Simulation summary

Q: What does SCAN+rVV10 give for N incorporated on the O sublattice (N_O) (site 2 of 5) in Y2VO5 [C2/c, no. 15] (1/20 substitution)?
A: The calculated gap between filled and empty levels is 0.697 eV.